Computed values

hydroxylated β-Ga2O3(010) with 5.8 terminal and 5.8 bridging OH/nm², reaction O-H* + AlCl3 → O-AlCl2* + HCl (first ligand exchange), periodic surface cell, 1.37 nm² by RPBE//r2SCAN+rVV10 (remark: r2SCAN+rVV10 missed its lab check on barriers; a lower path may exist; the path ends above the lowest product, and the step's own rise may be far lower; the saddle may be that of another motion) → overall energy barrier including desorption (largest rise from any state to a later one) 0.67 eV
(110) facet of MgF2, ligand transfer F* + In(CH3)3 → CH3* + InF(CH3)2, which hands CH3 to a top Mg atom (originally bonded to 5 F), 1.58 nm^2 surface supercell by HSE06-D3(BJ)//r2SCAN+rVV10 (remark: r2SCAN+rVV10 missed its lab check on barriers; a higher saddle may lie on the way; no saddle was found; the ligand ends on another atom) → overall barrier including desorption (largest rise from any state to a later one) 2.85 eV
migration of the S atom deeper into Nb at its (110) surface, S at 1.6 at./nm², from its strongest binding site on the surface to its strongest within 2.15 Å below it by rev-vdW-DF2 (remark: not checked against measurements) → overall energy barrier without zero-point correction 2.74 eV, zero-point energy correction to the barrier 0 eV, rate prefactor ν at 300 °C 2.3e+12 s⁻¹
α-cristobalite SiO2(101) surface with 4.9 single silanol groups/nm², reaction O-AlEt2* + OH → O-AlEt(CH2CH2)* + H2O (hydrogen abstraction by a radical; following O-H* + AlEt3 → O-AlEt2* + C2H6; the grafted Al is bonded to one O and one OH of the surface), slab area 1.63 nm² per cell by RPBE//r2SCAN+rVV10 (remark: not checked against measurements; no saddle was found) → overall energy barrier including desorption (largest rise from any state to a subsequent one) 0.23 eV
glassy HfF4, ligand transfer F* + SiCl2(CH3)2 → Cl* + SiFCl(CH3)2, which hands Cl to a top Hf atom (originally bonded to 6 F), 1.39 nm^2 surface supercell by rev-vdW-DF2//r2SCAN+rVV10 (remark: r2SCAN+rVV10 missed its lab check on barriers; a more strongly bound state lies off this path; one site of one small amorphous model) → overall barrier including desorption (largest rise from any state to a later one) 0.65 eV
inward hopping of F atoms at the NiSi(111) surface with Ni/Si termination, axes b < a < c, the most weakly bound atom of an adsorbed layer of 5.2 F atoms/nm² (4 per cell), with the others left on the surface, from its most stable site on the surface to that up to 2.15 Å deep by BEEF-vdW on rescaled rev-vdW-DF2 geometries (remark: not checked against measurements; a whole plane shifted sideways, so it may depend on the slab's size; the saddle leads to a state with another adatom moved) → overall energy barrier without zero-point correction 4.17 eV
migration of the O atom deeper into Pd at its (111) surface, 5.0 O/nm² (3/cell), weakest-bound adatom, surface → subsurface (≤ 2.15 Å deep), most stable site of each, rest on the surface by r2SCAN+rVV10 on rescaled rev-vdW-DF2 geometries (remark: not checked against measurements) → overall energy barrier without zero-point correction 1.19 eV
α-phase Al2O3(0001) surface after hydroxylation, with an areal density of bridging OH of 15.3 nm⁻², reaction O-H* + CoCp(CO)2 → O-Co(CO)2* + CpH (first ligand exchange), periodic surface cell, 1.37 nm² by rev-vdW-DF2//r2SCAN+rVV10 (remark: r2SCAN+rVV10 missed its lab check on barriers; includes a rearrangement after desorption) → overall energy barrier including desorption (largest rise from any state to a later one) 2.52 eV